Computed values

Task: estimate the r2SCAN+U result for GaTiO3 in P-31m.
Answer: magnetization M 0.00 Bohr magnetons per atom

Q: What does r2SCAN+U give for Cr2Si5O12 in C2?
A: The magnetization M is 0.00 Bohr magnetons per atom.

Q: What does r2SCAN+rVV10 give for IrRuTeO6 in P2_1?
A: The magnetization M is 0.00 Bohr magnetons per atom.

Task: estimate the r2SCAN meta-GGA result for Ga4Co3Mn in I4/mmm.
Answer: magnetization M 0.00 Bohr magnetons per atom

Q: What does r2SCAN+U give for K2BaMnFe2O6 in I-42d?
A: The magnetization M is 0.00 Bohr magnetons per atom.

Task: estimate the r2SCAN+rVV10 result for VBi2RbO6 in Cc.
Answer: magnetization M 0.00 Bohr magnetons per atom

Q: What does r2SCAN+U give for MoSc3O6 in R-3?
A: The magnetization M is 0.00 Bohr magnetons per atom.

Task: estimate the r2SCAN+rVV10 result for TaO in Pm-3m.
Answer: magnetization M 0.00 Bohr magnetons per atom

Task: estimate the r2SCAN meta-GGA result for Ba3MoOSe4 in Pnma.
Answer: magnetization M 0.00 Bohr magnetons per atom

Task: estimate the r2SCAN meta-GGA result for Nb2MnN3 in Cmcm.
Answer: magnetization M 0.00 Bohr magnetons per atom

Q: What does r2SCAN meta-GGA give for ScBe4C2N in R3m?
A: The magnetization M is 0.00 Bohr magnetons per atom.

Task: estimate the r2SCAN meta-GGA result for Ba2GeSiP4 in P2/c.
Answer: magnetization M 0.00 Bohr magnetons per atom

Q: What does r2SCAN+U+rVV10 give for Mo5Ni3Cl24 in P-31m (remark: the magnetic order is undecided)?
A: The magnetization M is 0.38 Bohr magnetons per atom.

Task: estimate the r2SCAN+rVV10 result for Hf4S5 in Pm.
Answer: magnetization M 0.00 Bohr magnetons per atom

Task: estimate the r2SCAN+U result for AlMnO3 in P-1.
Answer: magnetization M 0.00 Bohr magnetons per atom

Task: estimate the r2SCAN meta-GGA result for NiGe35Si4 in I-4.
Answer: magnetization M 0.00 Bohr magnetons per atom

Task: estimate the r2SCAN+rVV10 result for Ni2Cr2Se5 in P3 (remark: the magnetic order is undecided).
Answer: magnetization M 0.56 Bohr magnetons per atom

Task: estimate the r2SCAN+rVV10 result for Ni3AgAs3 in P3m1.
Answer: magnetization M 0.00 Bohr magnetons per atom

Q: What does r2SCAN meta-GGA give for CuCoFe2 in Fm-3m?
A: The magnetization M is 1.95 Bohr magnetons per atom.

Q: What does r2SCAN meta-GGA give for ScSi3N5 in I4/m?
A: The magnetization M is 0.00 Bohr magnetons per atom.

Q: What does r2SCAN meta-GGA give for NaTiC2N4 in Pbcn?
A: The magnetization M is 0.12 Bohr magnetons per atom.

Q: What does r2SCAN+U give for Mo12CoZn7Cd4O48 in P1 (remark: the magnetic order is undecided)?
A: The magnetization M is 0.04 Bohr magnetons per atom.

Q: What does r2SCAN meta-GGA give for RuW2Si3 in R-3m?
A: The magnetization M is 0.00 Bohr magnetons per atom.

Q: What does r2SCAN+rVV10 give for Al3LaTe6 in I422?
A: The magnetization M is 0.00 Bohr magnetons per atom.